Simulation summary

Sm2AlS [Cmcm], (111) surface by DFT (r2SCAN) → surface energy σ 0.86 J/m^2
ZrRh2Si(131) surface [Cmcm, orthorhombic] by DFT (r2SCAN) → surface energy σ 2.00 J/m^2
NbHfSrBaO6(100) surface [F-43m, cubic] by DFT (r2SCAN) → surface energy σ 1.21 J/m^2
MnKCl3(110) surface [Pnma, orthorhombic] by r2SCAN+rVV10 → surface energy σ 0.34 J/m^2
InBaSb(101) surface [Pnma, orthorhombic] by r2SCAN+rVV10 → surface energy σ 0.65 J/m^2
BeCsBr3(12-32) surface [R3m, rhombohedral] by r2SCAN+rVV10 (remark: perhaps lowered by a distortion) → surface energy σ 0.22 J/m^2
TaTiSbO6(001) surface [P-1, triclinic] by DFT (r2SCAN) → surface energy σ 0.52 J/m^2
ZrAg3Te4(111) surface [P-43m, cubic] by DFT (r2SCAN) → surface energy σ 0.39 J/m^2
ordered Sn0.25Si0.75O2(112) surface [Immm, orthorhombic] by DFT (r2SCAN) → surface energy σ 1.00 J/m^2
AlCa2O4(100) surface [I4/mmm, tetragonal] by DFT (r2SCAN) → surface energy σ 1.05 J/m^2
CuScSi(101) surface [Pnma, orthorhombic] by DFT (r2SCAN) → surface energy σ 1.51 J/m^2
chalcopyrite AlAgSe2(110) surface by r2SCAN+rVV10 → surface energy σ 0.54 J/m^2